DFT results

Formula & Space group & Theory & Volume per atom [Å³ per atom] \\
\hline
AcO$_{20}$Pa$_9$ & P$\bar{1}$ & DFT-r2SCAN & 14.0 \\
triclinic CeAg₂ZnF₈ & P1̄ & DFT-r2SCAN & 14.3 \\
Cs$_{3}$Y$_{3}$PuO$_{8}$ & R$\bar{3}$m & DFT-r2SCAN & 19.7 \\
K$_{2}$(O$_{2}$)F$_{2}$ & P2$_{1}$/c & DFT-r2SCAN & 19.2 \\
Rb$_{3}$Pt$_{2}$O$_{6}$ & R$\bar{3}$ & DFT-r2SCAN & 18.2 \\
V$_{3}$O$_{7}$ & P1 & r2SCAN+U+rVV10 & 14.0 \\
C$_{11}$H$_{14}$N$_{4}$O$_{5}$ & P$\bar{1}$ & r2SCAN+rVV10 & 8.4 \\
Zr4MoNi & F-43m & DFT-r2SCAN & 19.9 \\